{"compound": "Sc3GaTe6", "space_group": "Cmc2_1, no. 36", "system": "Ga monovacancy", "method": "r2SCAN+rVV10 with HSE06 band edges", "zero-phonon energy for hole capture at a centre of charge -2 [eV]": 0.70, "structural relaxation energy after a defect of charge -2 captures a hole [eV]": 0.27, "average vibrational quantum for hole capture by a center of charge -2 [meV]": 6, "lower limit of the Huang-Rhys parameter for hole capture at q = -2": 43.6, "crossing-point barrier for nonradiative multiphonon hole capture by the center in charge state -2 [eV]": 0.17, "luminescence band maximum for radiative capture of a hole by the defect with charge -2 [eV]": 0.43}
{"compound": "BaYAuS3", "space_group": "Cmcm, no. 63", "system": "S monovacancy, Wyckoff position 8f (0, 0.37, 0.55)", "method": "r2SCAN with HSE06 band edges", "remark": "further charges may be stable; By its imaginary polar vibration the perfect crystal would distort at 0 K, and these numbers are for the undistorted form", "ZPL of the conduction-band-to-defect transition (initial charge state +2) [eV]": 1.74, "Franck–Condon relaxation energy on electron trapping by the +2 charge state [eV]": 1.04, "⟨ħω⟩ (e⁻ capture, initial q = +2) [meV]": 14, "lower limit on the Huang–Rhys factor for electron capture by a center of charge +2": 73.4, "classical nonradiative multiphonon (NMP) barrier for electron capture in charge state +2 [eV]": 0.12, "emission maximum assuming radiative electron capture by a center of charge +2 [eV]": 0.69}
{"compound": "HgCd2S3", "space_group": "Cc, no. 9", "system": "S on the Cd site, crystallographic site 4a located at 0.0, 0.25, 0.5", "method": "r2SCAN+rVV10 with HSE06 band edges", "remark": "further charges may be stable", "zero-phonon energy for hole capture at a centre of charge 0 [eV]": 0.78, "structural relaxation energy after a defect of charge 0 captures a hole [eV]": 0.45, "average vibrational quantum for hole capture by a center of charge 0 [meV]": 19, "lower limit of the Huang-Rhys parameter for hole capture at q = 0": 23.8, "crossing-point barrier for nonradiative multiphonon hole capture by the center in charge state 0 [eV]": 0.06}
{"compound": "ScVO2(SeO3)2", "space_group": "P21/c", "system": "Cr on Sc's site", "method": "r2SCAN with HSE06 band edges", "ZPL of the conduction-band-to-defect transition (initial charge state +1) [eV]": 3.02, "Franck–Condon relaxation energy on electron trapping by the +1 charge state [eV]": 0.81, "⟨ħω⟩ (e⁻ capture, initial q = +1) [meV]": 78, "lower limit on the Huang–Rhys factor for electron capture by a center of charge +1": 10.4, "classical nonradiative multiphonon (NMP) barrier for electron capture in charge state +1 [eV]": 1.51, "emission maximum assuming radiative electron capture by a center of charge +1 [eV]": 2.21}
{"compound": "Ag2Ga2TeS3", "space_group": "C2", "system": "Te vacancy", "method": "r2SCAN with HSE06 band edges", "zero-phonon energy for hole capture at a centre of charge -1 [eV]": 1.23, "structural relaxation energy after a defect of charge -1 captures a hole [eV]": 0.23, "average vibrational quantum for hole capture by a center of charge -1 [meV]": 24, "lower limit of the Huang-Rhys parameter for hole capture at q = -1": 9.5, "crossing-point barrier for nonradiative multiphonon hole capture by the center in charge state -1 [eV]": 1.10, "luminescence band maximum for radiative capture of a hole by the defect with charge -1 [eV]": 1.00}
{"compound": "Sb2S3", "space_group": "P-1", "system": "Sb on S's site, site 2i at 0.28 0.43 0.61", "method": "r2SCAN+rVV10 with HSE06 band edges", "zero-phonon energy for hole capture at a centre of charge -1 [eV]": 1.28, "structural relaxation energy after a defect of charge -1 captures a hole [eV]": 0.43, "average vibrational quantum for hole capture by a center of charge -1 [meV]": 17, "lower limit of the Huang-Rhys parameter for hole capture at q = -1": 25.8, "crossing-point barrier for nonradiative multiphonon hole capture by the center in charge state -1 [eV]": 0.43, "luminescence band maximum for radiative capture of a hole by the defect with charge -1 [eV]": 0.86}
{"compound": "barium hexaselenodiphosphate(IV)", "space_group": "P2_1/c, no. 14", "system": "As on the Se site, Wyckoff position 4e at (0.33, 0.52, 0.26)", "method": "r2SCAN+rVV10 with HSE06 band edges", "ZPL of the conduction-band-to-defect transition (initial charge state 0) [eV]": 1.75, "Franck–Condon relaxation energy on electron trapping by the 0 charge state [eV]": 0.40, "⟨ħω⟩ (e⁻ capture, initial q = 0) [meV]": 30, "lower limit on the Huang–Rhys factor for electron capture by a center of charge 0": 13.4, "classical nonradiative multiphonon (NMP) barrier for electron capture in charge state 0 [eV]": 1.12, "emission maximum assuming radiative electron capture by a center of charge 0 [eV]": 1.35}
{"compound": "palladium(II) selenite", "space_group": "C2/m, no. 12", "system": "Cl on the O site, 4i site at (0.11, 0, 0.87)", "method": "r2SCAN+rVV10 with HSE06 band edges", "remark": "further charges may be stable", "zero-phonon energy for hole capture at a centre of charge 0 [eV]": 1.19, "structural relaxation energy after a defect of charge 0 captures a hole [eV]": 0.29, "average vibrational quantum for hole capture by a center of charge 0 [meV]": 45, "lower limit of the Huang-Rhys parameter for hole capture at q = 0": 6.5, "crossing-point barrier for nonradiative multiphonon hole capture by the center in charge state 0 [eV]": 0.70, "luminescence band maximum for radiative capture of a hole by the defect with charge 0 [eV]": 0.90}
{"compound": "Sr4Nb2O9", "space_group": "P6_3/m, no. 176", "system": "Ti on the Nb site", "method": "r2SCAN with HSE06 band edges", "remark": "further charges may be stable", "ZPL of the conduction-band-to-defect transition (initial charge state 0) [eV]": 4.06, "Franck–Condon relaxation energy on electron trapping by the 0 charge state [eV]": 1.44, "⟨ħω⟩ (e⁻ capture, initial q = 0) [meV]": 52, "lower limit on the Huang–Rhys factor for electron capture by a center of charge 0": 27.8, "classical nonradiative multiphonon (NMP) barrier for electron capture in charge state 0 [eV]": 1.19, "emission maximum assuming radiative electron capture by a center of charge 0 [eV]": 2.62}
{"compound": "BeCdSi2P4", "space_group": "I-4", "system": "Cr on Cd's site", "method": "r2SCAN with HSE06 band edges", "ZPL of the conduction-band-to-defect transition (initial charge state +1) [eV]": 1.34, "Franck–Condon relaxation energy on electron trapping by the +1 charge state [eV]": 0.14, "⟨ħω⟩ (e⁻ capture, initial q = +1) [meV]": 42, "lower limit on the Huang–Rhys factor for electron capture by a center of charge +1": 3.4, "classical nonradiative multiphonon (NMP) barrier for electron capture in charge state +1 [eV]": 2.52, "emission maximum assuming radiative electron capture by a center of charge +1 [eV]": 1.20}
{"compound": "Ag2CdZn3Ga2S8", "space_group": "P1, no. 1", "system": "Zn monovacancy, crystallographic site 1a located at 0.49, 0.83, 0.76", "method": "r2SCAN with HSE06 band edges", "remark": "further charges may be stable", "ZPL of the conduction-band-to-defect transition (initial charge state -1) [eV]": 1.66, "Franck–Condon relaxation energy on electron trapping by the -1 charge state [eV]": 0.27, "⟨ħω⟩ (e⁻ capture, initial q = -1) [meV]": 32, "lower limit on the Huang–Rhys factor for electron capture by a center of charge -1": 8.4, "classical nonradiative multiphonon (NMP) barrier for electron capture in charge state -1 [eV]": 1.81, "emission maximum assuming radiative electron capture by a center of charge -1 [eV]": 1.39}
{"compound": "Ag2SiSe3", "space_group": "P21/c", "system": "interstitial Si", "method": "r2SCAN with HSE06 band edges", "remark": "further charges may be stable", "ZPL of the conduction-band-to-defect transition (initial charge state +2) [eV]": 1.09, "Franck–Condon relaxation energy on electron trapping by the +2 charge state [eV]": 0.78}